Computed values

PBEsol predicts that alpha-NaFeO2-type NaInO2 [R-3m] (on the lattice of CuInO2) has a ⟨dNN⟩ of 1.985 Å and an average Na-site bond length (2 nearest neighbors) of 1.935 Å.

PBEsol predicts that LaNi2P2 [I4/mmm] (same cell size and shape as CaNi2P2) has a ⟨dNN⟩ of 2.387 Å and an average La-site bond length (16 nearest neighbors) of 2.994 Å.